Calculated properties

* MgO, (110) film, about 7 Å thick, with Zn for the outermost Mg: PBEsol VBM depth below vacuum 5.74 eV
* WSeTe, sheet: PBEsol (remark: doubtful) VBM depth below vacuum 5.33 eV
* (11-20) Ga₂CO surface (space group P3m1), 6.7 Å thin film: r2SCAN VBM depth below vacuum 5.32 eV
* CsLiS (cesium lithium sulfide) (space group P6₃/mmc), (11-20) facet, 8.5 Å thin film: PBE VBM depth below vacuum 3.56 eV
* SnGe2SeTe2 (space group Cm), (010) surface, 6.3 Å film: r2SCAN VBM depth below vacuum 4.74 eV
* (001) rocksalt PbTe surface (space group Fm-3m), 19.7 Å thin film: HSE06 VBM depth below vacuum 5.03 eV [experimental value: PbTe (Fm-3m): ionisation energy 5 eV (sum of gap and electron affinity)]
* (11-20) InLiAsCl surface (space group R3m), 6.3 Å thin film: revPBE VBM depth below vacuum 4.76 eV
* TaWN2 (space group P3m1), (11-20) surface, 6.1 Å film: PBEsol VBM depth below vacuum 3.93 eV
* BaSnS₂ (barium tin sulfide) (space group P2₁/c), (010) facet, 18.0 Å thin film: PBEsol VBM depth below vacuum 3.74 eV
* In₃GaP₄ (indium gallium phosphide) (space group Cm), (010) facet, 6.1 Å thin film: HSE06@PBE VBM depth below vacuum 5.91 eV
* trigonal Te (space group P3121), (0001) surface, 6.0 Å film: HSE06 VBM depth below vacuum 5.64 eV [experimental value: Te (P3121): ionisation energy 4.9 eV (photoemission threshold)]
* Ga₂TeS, isolated sheet: HSE06@PBE (remark: doubtful) VBM depth below vacuum 5.19 eV
* (010) orthorhombic ZnSiN₂ surface, 9.5 Å thin film: PBE VBM depth below vacuum 6.06 eV
* Hg₃AsSe₃SI (space group P6₃mc), isolated sheet, 3-layer: PBE+D3(BJ) (remark: doubtful) VBM depth below vacuum 4.82 eV
* (001) KSbSe₂ surface (space group P2/c), 18.8 Å thin film: PBE VBM depth below vacuum 4.82 eV
* (11-20) Mg₂AsCl surface (space group R3m), 10.9 Å thin film: RPBE VBM depth below vacuum 4.46 eV